Computed values

r2SCAN meta-GGA predicts that an O vacancy with added N near the interface of amorphous SiO2 on β-Ga2O3(-201) (1.0 Å into the β-Ga2O3 from interface 1) (remark: one site in one model; not checked against measurements) has a binding energy (positive if bound) relative to a free N atom (charge 0 before and after) of 6.06 eV, a binding energy (positive if bound) relative to a free N atom (Fermi level at mid-gap of β-Ga2O3) of 4.14 eV and a binding energy (positive if bound) relative to a free N atom (Fermi level at the CBM of β-Ga2O3) of 8.20 eV. harmonic transition-state theory on RPBE//rev-vdW-DF2 gives the reaction HCHO* → CH2* + O* on Mo(110) precovered with 12.5 CO per nm² (1.12 nm² cell) a log10 of the backward rate constant in s⁻¹ (300 °C, per site at unit coverages) of -4.7. RPBE//rev-vdW-DF2 predicts that cleavage of TaBr5* into TaBr4* + Br* on an Al3Ta(110) slab terminated by Al and pre-covered by 3.6 CH3CH(CH2)CH3 per nm² (lateral cell area: 1.4 nm²) (remark: the layer rearranges into a higher form than its reference, and a lower one may exist; any barrier to entering the layer is left out) has an energy of the transition state relative to the gas-phase reactant of 1.85 eV. r2SCAN meta-GGA gives an O atom (bonded to 2 In and 1 Zn; 2.65 Å from the defect) at an O vacancy (charge +2; the missing O was bonded to 1 In, 1 Ga and 1 Zn; nearest metals Zn at 1.8 Å, Ga at 2.0 Å, In at 2.6 Å, In at 3.3 Å and In at 3.4 Å) in a-In–Ga–Zn–O with cation ratio In:Ga:Zn = 3:1:2 (remark: not checked against measurements; a learned potential made the glass; the structure isn't a minimum in HSE06; without the cell's charged background, about 0.2 eV higher per unit of positive charge; with the core hole its sign may differ) an initial-state O 1s binding-energy shift (relative to its element's mean in the defect-free film) of -0.01 eV and an initial-state O 1s binding-energy shift (relative to the same atom without the defect) of -0.06 eV.